DFT results

β-Ga2O3, gallium monovacancy paired with zirconium at the gallium position, Ga sites with 4 O ligands, mean bond length 1.84 Å, and 4 O ligands, mean bond length 1.84 Å, net spin moment 2 μB when the charge is 0 and 1 μB when it is -1 / r2SCAN (remark: it has rearranged away from the named sites; one charge is never the lowest (negative U); such values missed their lab check) / effective phonon energy at charge 0, 0/-1 configuration coordinate: 32 meV / relaxation energy in charge state -1, from the equilibrium geometry of charge state 0: 0.83 eV / Huang–Rhys factor in charge state -1, starting from the geometry of charge state 0: 19 / effective phonon energy at charge -1, 0/-1 configuration coordinate: 34 meV / 0 K emission peak width (FWHM) for capture of a CBM electron by the 0 charge state: 0.41 eV
rearranged F,NH-containing a-Si3N4 surface after adsorption of 5.2 HF molecules per nm², surface area of 1.16 nm² per cell / r²SCAN+rVV10 (remark: a rebuilt layer, which a real surface needn't reach; from a provisional projection; one patch of a glass that a learned potential made) / back-bond strength as mean ICOHP before modification, N–Si bonds that stay intact at surface N bonding to 1 added H: -7.86 eV / final-state average ICOHP of the unbroken back bonds to Si of surface N atoms having 1 added H neighbours: -8.31 eV
Cr monomer on bare TiC(100) / r²SCAN+rVV10 (remark: this method missed its lab check on metal adatoms) / E_b of the adatom relative to the free atom (negative = bound): -2.010 eV
ordered Hf0.5Zr0.5O2 (Pc, No. 7), silicon at the hafnium position paired with gallium at the hafnium position, polar orthorhombic phase, Hf and Zr in alternate (001) planes, charge 0, spin 1/2, about C1 symmetry, nucleus: O with 1 Si at 1.91 Å, 1 Hf at 2.10 Å, 1 O at 2.17 Å and 1 Zr at 2.23 Å, 2.17 Å from the atom with the most spin / DD-PBE0 on HSE06 geometries (remark: a lower, rearranged state exists) / ¹⁷O Fermi contact term: -59.5 MHz / anisotropic ¹⁷O hyperfine coupling constant b (A∥ = a + 2b): -46.5 MHz / quadrupolar coupling constant χ of oxygen-17: -3.36 MHz / spin-up minus spin-down electron count in the atom's Voronoi cell: 0.277 electrons
HfO2(001) (monoclinic, clean surface), F atom (bonded to N, and to Hf of the surface) of intact adsorbed NF3, surface coverage 0.95 nm⁻² / r²SCAN ΔSCF on r²SCAN+rVV10 geometries (remark: its lab check passed, but had no case like this; the surface is metastable, as it has a lower form; at best metastable, as a reacted form is lower; less sure, as electrons probably drifted into a level that the hole pulls down) / F 1s BE (vs. E_vac of the adsorbate-free surface, one-point calibration to experiment): 693.01 eV
interstitial B at the coincidence interface of Si-terminated CoSi2(111) with N-terminated wurtzite AlN(000-1), minimum-energy interstitial site, 1 solute atom/1.10 nm², supercell matching 9:13 surface cells, rotation θ = 13.9°, ε(AlN) = 0.7%, 0.7% / r2SCAN (remark: not checked against measurements; an idealized interface, with no sites tried inside the AlN; it's nearly two separate defects in one place; may depend strongly on the coverage) / segregation energy from its most stable form, which pushes one Co off its site into an interstice, in bulk CoSi2 (negative if bound): -1.03 eV
a-In-Ga-O (cation ratio In:Ga = 1:5), O atom (neighbours Ga at 1.85 Å (which has 4 O), Ga at 1.87 Å (3 O), Ga at 1.92 Å (4 O); 2.62 Å from the defect) at an O vacancy holding two H (charge 0; as two H on metals; the missing O was bonded to 3 Ga; nearest metals Ga at 1.9 Å, Ga at 2.0 Å, Ga at 2.1 Å, Ga at 3.7 Å and Ga at 3.9 Å) / r2SCAN (remark: such values missed their lab check; a learned potential made the glass) / ¹⁷O C_Q: 5.48 MHz / EFG asymmetry parameter η: 0.25
a Si dangling bond (backed by two Ge and one O) near the interface of HfO2/SiO2 on Si0.75Ge0.25(001) strained to Si, 0.4 Å into the Si0.75Ge0.25 from interface 4, the lower (001) face of Si0.75Ge0.25 against SiO2, total charge 0, reaction: Si-H + H2S → Si-SH + H2 / HSE06 (remark: one path at one site in one model; the products have a lower arrangement; not checked against measurements) / final-state energy relative to the isolated neutral passivated site and gas-phase H2S: 0.26 eV
vacant N site near the boundary between HfO2 and GaN(0001), depth 6.2 Å in GaN, interface 2 = N-polar (000-1) GaN meeting HfO2, 4 Ga nearest neighbours / HSE06 (remark: one site in one model; this method missed its lab check) / isotropic part of the 69Ga hyperfine tensor at the atom with the largest spin, charge state +2: 87.5 MHz
amorphous 2:1:2 indium-gallium-zinc oxide, Ga atom (neighbours O at 1.90, 1.91, 1.93, 1.94 and 2.04 Å; nearest metal Zn at 3.06 Å), defect-free, melt-quenched sample 7 / HSE06 ΔSCF on r²SCAN geometries (remark: not checked against measurements; a learned potential made the glass) / Ga 2p core-level binding energy shift relative to the Ga average in the defect-free film: -0.41 eV
amorphous 3:1:2 indium-gallium-zinc oxide, O atom (bonded to 1 In and 2 Ga; 3.58 Å from the defect) at an O vacancy holding one H (charge +1; as H on metal; the missing O was bonded to 1 In and 2 Zn; nearest metals Zn at 1.9 Å, Zn at 2.0 Å, In at 2.1 Å, In at 3.3 Å and Ga at 3.4 Å) / r2SCAN (remark: such values missed their lab check; a learned potential made the glass) / ¹⁷O C_Q: 4.32 MHz / EFG asymmetry parameter η: 0.58
monoclinic ZrO2, space group P21/c, with Sr on 6.25% and Nb on 12.5% of cation sites, fully relaxed, single Zr26Nb4Sr2O64 SQS / r2SCAN (remark: not checked against measurements) / smallest of the three pseudocubic lattice parameters: 5.169 Å / intermediate-length cell edge in the pseudocubic setting: 5.240 Å / longest edge of the pseudocubic cell: 5.325 Å
amorphous In-Ga-Zn oxide (In:Ga:Zn = 1:4:1), O atom (bonded to 1 In and 2 Ga at 1.85 to 2.00 Å), defect-free, quenched sample 3 / r2SCAN (remark: such values missed their lab check; a learned potential made the glass) / ¹⁷O C_Q: 5.69 MHz / EFG asymmetry parameter η: 0.11
(V_O + N) near the interface of amorphous SiO2 with overlying orthorhombic HfO2(100), 0.7 Å deep in the o-phase HfO2, relative to interface 1 / HSE06 (remark: one site in one model; shallow levels aren't counted; the defect moves or rebonds away from this site; includes a wider rearrangement of the stack; a more oxidized form may be more stable; its depth differs with its charge) / lowest-formation-energy charge state at the VBM of orthorhombic HfO2: 5 e / favoured charge state with the Fermi level at the conduction band edge of orthorhombic HfO2: -1 e
wurtzite GaN, scandium at the gallium position paired with arsenic at the nitrogen position, charge +2, spin 1, about Cs symmetry, nucleus: N with 4 Ga at 1.91 to 1.97 Å, 3.24 Å from the atom with the most spin, mean of 2 alike / HSE06 / nitrogen-14 hyperfine interaction tensor eigenvalue closest to zero: 0.75 MHz / ¹⁴N principal hyperfine coupling constant (middle by magnitude): 0.93 MHz / largest-magnitude principal value of the ¹⁴N hyperfine tensor: 8.41 MHz / core contribution to A_iso(¹⁴N): -2.61 MHz
α-quartz SiO2(0001) surface with 9.7 F atoms/nm², etch step (*O)2SiF2 + HF(g) + H2O(g) → (*O)SiF3 + *OH + H2O(g) (HF breaking the Si-O back bond, with H2O as the proton's relay), simulation cell of 1.44 nm² / HSE06-D3(BJ)//r²SCAN+rVV10 (remark: r2SCAN+rVV10 missed its lab check on barriers; a barrierless path may exist; the saddle may be that of another motion) / activation energy from the adsorbed state: 0.87 eV / barrier height relative to the separated reactants: 0.16 eV / backward barrier from the surface-bound products: 0.63 eV